Computed values

- PSG with a 1:8 P:Si atomic ratio (modeled as Si32P4O74), reaction P-O + NH3 → P-NH2 + H-O of one molecule with one P-O bond, at one 1.58 Å bond picked for a low product, with the attacked P bonded to 4 O, and the leaving O to 1 P and 1 Si at an angle of 147° to the bond, in the product: r²SCAN+rVV10 (remark: the glass is a bond-switching model) separation between the P under attack and the departing O 3.78 Å, P–N distance (attacked atom to the molecule's N) 1.66 Å, distance between the N of the molecule and the transferred H 1.80 Å, distance d(O–H) between the leaving and transferred atoms 0.99 Å
- BPSG with an atomic ratio B:P:Si = 3:2:14 (modeled as Si28B6P4O75), reaction P-O + H2 → P-H + H-O of one molecule with one P-O bond, final state of the reaction at a single representative bond with d(P–O) = 1.56 Å, ∠P–O–Si = 147°, attacked P bonded to 4 O, leaving O to 1 P + 1 Si: r²SCAN+rVV10 (remark: the glass is a bond-switching model) separation between the P under attack and the departing O 3.24 Å, distance of the molecule's attacking hydrogen atom from the attacked phosphorus atom 1.39 Å, H–H separation between the attacking and transferring atoms of the molecule 3.71 Å, distance d(O–H) between the leaving and transferred atoms 0.99 Å